Task: estimate the HSE06 hybrid DFT result for a Te atom occupying an O lattice site (TeO) in monoclinic hafnium dioxide (charge -1, spin 1/2, on the O site with 3 Hf at a mean 2.08 Å, about C1 symmetry, nucleus: Hf with 6 O at 2.10 to 2.24 Å and 1 Te at 2.58 Å, with the most spin) (remark: hardly checked against measurements for such a metal; the orbital term is left out, and may be large; the isotropic part lacks core polarization).
Answer: hafnium-177 hyperfine interaction tensor eigenvalue closest to zero -13.8 MHz, principal component of A(¹⁷⁷Hf) with the second-largest magnitude -24.0 MHz and ¹⁷⁷Hf principal hyperfine coupling constant (largest in magnitude) -41.5 MHz

Task: estimate the PBEsol on HSE06 geometries result for Ca on Ga's site next to a vacancy of O in beta-Ga2O3 (C2/m) (charge +3, spin 1, on the Ga site with 4 O at a mean 1.84 Å and the O site with 3 Ga at a mean 1.91 Å, about C1 symmetry, nucleus: Ga with 4 O at 1.83 to 1.85 Å, 3.32 Å from the atom with the most spin).
Answer: nuclear quadrupole coupling constant (NQCC) of gallium-69 15.0 MHz and N↑ − N↓ in the atom's Voronoi cell -0.002 electrons

Q: What does ωB97X-D3(BJ) give for the reactant complex (RC) of the protolysis W(OH)2F4(g) + H2O(g) → W(OH)3F3(g) + HF(g) (spin multiplicity 1)?
A: The S_rel (298 K, 1 bar, separated reactants as zero) is -142.0 J/(mol K), the additional inter-reactant H–O bond distance is 1.63 Å, the H-O MBO (additional reactant–reactant bond) is 0.15 and the sum of Hirshfeld atomic charges Σq over the fragment from reactant 1 is -0.13 e.

Q: What does r2SCAN+rVV10 give for layered hexagonal AlN with its layers held flat and As on 8.33% of the anion sites (Al48N44As4 supercell, zero stress)?
A: The average AIM (Bader) charge of Al is 2.51 e, the average AIM (Bader) charge of N is -2.52 e and the average AIM (Bader) charge of As is -2.33 e.

Task: estimate the PBE0-D3(BJ)//ωB97X-D3(BJ) result for the gas-phase dissociative ionization e⁻ + SeCl(SMe) → SeCl + SMe⁺ (rearranged) + 2 e⁻ (remark: not checked against measurements).
Answer: thermochemical onset at 0 K 10.48 eV

Task: estimate the r2SCAN meta-GGA result for GaN (P63mc) at a doping level of 1.2×10²¹ cm⁻³ (2.78% substitution of Ga by Y) (periodically repeated neutral dopants, lattice constants fixed at the undoped r2SCAN values, no SOC) (remark: not checked against measurements).
Answer: zone-folding-corrected conduction-band group velocity relative to the undoped band's, at the Fermi level that one electron per dopant would give 1, Bloch character of the unfolded conduction band at the filling level for one electron per dopant atom 96 %, Y-derived fraction of the conduction band (CB) at the nominal Fermi level for one electron per impurity 1.1 % and wavefunction weight of the undoped conduction band on the replaced atom, at the nominal Fermi level for one electron per impurity atom 1.0 %

Task: estimate the HSE06 ΔSCF on r2SCAN geometries result for an O atom (neighbours Zn at 2.04 Å (which has 4 O), Ga at 2.07 Å (5 O), In at 2.17 Å (5 O), In at 2.24 Å (6 O)) in amorphous In-Ga-Zn oxide (In:Ga:Zn = 1:3:6) (defect-free, quenched sample 6) (remark: not checked against measurements; a learned potential made the glass).
Answer: oxygen 1s core-level binding energy minus its mean value in the film without defects -0.28 eV

Q: What does HSE06 ΔSCF on r2SCAN geometries give for an In atom (neighbours O at 2.14, 2.14, 2.15, 2.17, 2.21 and 2.44 Å; nearest metal Ga at 3.18 Å; 2.62 Å from the defect) at interstitial H (charge +1; as a hydroxyl; nearest metals In at 2.5 Å, In at 2.6 Å, In at 2.8 Å, Ga at 2.8 Å and In at 3.1 Å) in a-InGaO (In:Ga = 2:1) (remark: not checked against measurements; a learned potential made the glass; without the cell's charged background, about 0.2 eV higher per unit of positive charge)?
A: The indium 3d core-level binding energy minus its mean value in the film without defects is 0.01 eV.

Q: What does r2SCAN ΔSCF on r2SCAN+rVV10 geometries give for a Cl atom (bonded to Hf, and to In of the surface) of intact adsorbed HfCl4 on In2O3(111) (bixbyite, clean surface) (surface concentration Γ = 0.56 nm⁻²) (remark: its lab check passed, but had no case like this; partly dissociated, with a bond stretched by over 18%; at best metastable, as a reacted form is lower)?
A: The binding energy Eb of the chlorine 2p3/2 level with respect to the vacuum level of the surface without adsorbates (calibrated to one measured line) is 203.74 eV.

Task: estimate the HISS result for an Ag atom occupying a Ga lattice site (AgGa) in gallium(III) phosphide (net spin moment: 1 μB for charge -1, 0 μB for charge -2) (remark: such values missed their lab check).
Answer: vertical PL energy, conduction band electron captured by the defect at q = -1 1.41 eV, vertical absorption energy for exciting an electron from the defect at charge -2 to the conduction band 1.73 eV, classical (Franck-Condon) emission energy for radiative hole capture at charge -2 0.82 eV and vertical absorption energy for exciting a valence band electron to the defect at charge -1 1.13 eV

Q: What does r2SCAN + harmonic transition-state theory give for F_i migration in tungsten monocarbide (P-6m2) (fluorine substitutes for and ejects a lattice carbon atom during migration, within the (001) plane, where diffusion is slowest) (remark: not checked against measurements; a lower path may have been missed; most of the impurity would be trapped at vacancies, so a measured diffusivity would be lower)?
A: The common logarithm of the diffusion constant in m² s⁻¹ at 100 °C is -54.7, the common logarithm of the diffusion constant in m² s⁻¹ at 400 °C is -32.9, the common logarithm of the diffusion constant in m² s⁻¹ at 800 °C is -22.7, the Arrhenius activation energy Ea of diffusion at 400 °C is 3.63 eV and the log10 D0 (D0 in m²/s, T = 400 °C) is -5.7.

Q: What does r2SCAN meta-GGA give for the Te–H complex (Te_As–H_i) in aluminium arsenide (charge 0, C3v symmetry, local vibrational mode: the 2nd highest of 2, a bend or wag of H across its bond to Al, 2-fold degenerate)?
A: The harmonic vibrational frequency is 739 cm⁻¹, the ω_harm (64-site cell, 1 k-point) is 760 cm⁻¹ and the ω_harm (defect H → D) is 534 cm⁻¹.